Within r²SCAN, InVO4 (Cmmm) is found to have a density of 5.66 g cm⁻³, a decomposition energy (negative if stable) of 194 meV/atom and a cohesive energy (E_coh) of 5.14 eV atom⁻¹. Experiment gives InVO4 (phase not stated) a density of 4.61 g/cm³ (crystalline phase).